DFT results

With DFT (PBEsol), we obtain for Sb2O3 (P42/mcm) (on the lattice of Y2O3) (remark: doubtful) a density of electronic states g(E) within roughly 0.2 eV on either side of the Fermi level of 0.136 states/eV per atom.

Calculations on Cu7Zn (P2/m, monoclinic) (uniaxial strain ε = -3% along [100]) with DFT (PBE) yield a density of electronic states g(E) within roughly 0.2 eV on either side of the Fermi level of 0.315 states/eV per atom.